Simulation summary

At the DFT-PBE level, orthorhombic CoCuSi2(010) surface (space group Pmn21) (15.5 Å thick layer) shows a calculated band-gap energy of 0.0 eV.

At the BLYP level, a neutral Ga-site vacancy in orthorhombic Ga2AlAs3 (space group Imm2) (30-atom cell, μ_i = μ_i(pure element)) (remark: doubtful: it includes the strain energy of another functional's geometry) shows an energy of formation of 3.1 eV.